[DFT (r2SCAN)] NbRuPtCu (No. 47): formation energy = -0.37 eV/atom
[r²SCAN+SOC] InAl4P3As2 (No. 119): formation energy = -0.63 eV/atom
[hybrid DFT (HSE06)] BaAgSn (No. 194): formation energy = -0.48 eV/atom
[DFT (r2SCAN)] C2GeSi5 (P3m1): formation energy = 0.29 eV/atom
[hybrid DFT (HSE06)] Li3AgSn2O6 (P21): formation energy = -1.42 eV/atom
[SCAN+rVV10] Y4TeSe3At4 (Cm): formation energy = -1.74 eV/atom
[rVV10] LaAt3 (No. 63): formation energy = -1.51 eV/atom
[WC] CrFeCoSi (F-43m) (remark: doubtful: it includes the strain energy of another functional's geometry): formation energy = -0.25 eV/atom
[mBEEF] HfZrTiS6 (Cm) (remark: doubtful: it includes the strain energy of another functional's geometry): formation energy = -1.60 eV/atom
[rev-vdW-DF2] Ag2CdGeSeSTe2 (Cm): formation energy = -0.24 eV/atom
[PET-OMat-S (machine-learned potential)] V4NbGe4 (No. 87): formation energy = 0.03 eV/atom
[mBEEF] Al2Ga2N2AsSb (No. 25): formation energy = -0.37 eV/atom
[DFT (PBEsol)] Y2AuPd (No. 225): formation energy = -0.85 eV/atom
[DFT (PBEsol)] NiIn2SnBi (P3m1): formation energy = 0.01 eV/atom
[hybrid DFT (HSE06)] Zn5OSe4 (No. 119): formation energy = -0.91 eV/atom
[DFT (PBEsol)] WRuIrCu (No. 47): formation energy = 0.06 eV/atom
[DFT (PBEsol)] AgGaSn2 (P4/mmm): formation energy = 0.02 eV/atom
[RPA@r²SCAN] AgInGeTe4 (No. 82) (remark: doubtful: it includes the strain energy of another functional's geometry): formation energy = -0.20 eV/atom
[DFT (PBEsol)] Zn2SnTe2Se2 (No. 3): formation energy = -0.36 eV/atom
[hybrid DFT (HSE06)] RbAlS2 (No. 40): formation energy = -1.43 eV/atom
[BLYP] Mg2RuH6 (No. 225): formation energy = -0.31 eV/atom
[SevenNet-0 (machine-learned potential)] CuSiAsO (No. 160): formation energy = -0.54 eV/atom
[hybrid DFT (HSE06)] NbNiGe (I4/mmm): formation energy = -0.52 eV/atom
[DFT (r2SCAN)] WV (No. 221): formation energy = -0.08 eV/atom
[hybrid DFT (HSE06)] HfZrMoCu (No. 99): formation energy = -0.07 eV/atom
[DFT (r2SCAN)] Rb3AuI2 (No. 71): formation energy = -1.31 eV/atom
[DFT (r2SCAN)] NbHf3C4 (No. 47): formation energy = -1.04 eV/atom
[hybrid DFT (HSE06)] CaPt3B2 (P6/mmm) (remark: doubtful: it includes the strain energy of another functional's geometry): formation energy = -0.63 eV/atom
[hybrid DFT (HSE06)] V3IrRh2 (No. 12): formation energy = -0.52 eV/atom
[DFT (r2SCAN)] AgCuTlInSe4 (No. 82): formation energy = -0.41 eV/atom
[DFT (PBEsol)] Sr2Ag (No. 139): formation energy = -0.16 eV/atom
[optPBE-vdW] TiWCu (No. 129): formation energy = -0.13 eV/atom